Computed values

When the (100) surface of Ta2Pd [Fmmm] (12.7 Å film) is calculated with DFT-r2SCAN, the surface energy is 2.7 J/m2.